Computed values

GaTaO4 (gallium tantalate) (I4_1/amd, No. 141) by PBE0@PBE -> calculated smallest direct gap 6.474 eV
HgS (mercuric sulfide) (P6_3mc, No. 186) by Stillinger-Weber (force field) -> bulk modulus 69 GPa; vs expt.: HgS (phase not stated): bulk modulus = 68.6 GPa
hcp Nb (P63/mmc) by SevenNet-l3i5 (machine-learned potential) -> energy relative to the bcc structure 100.3 meV/atom
VSnTe4 (P3m1, No. 156) by LDA -> density of states within about 0.2 eV of the Fermi level 0.787 states/eV per atom, spin polarisation near the Fermi level 51.71 %, largest spin moment on one atom 1.463 μB